1. Pb4 Sn1 Te5 (I4/mmm): r2SCAN with spin-orbit coupling E_inv (r2SCAN, negative for inverted bands) -0.03 eV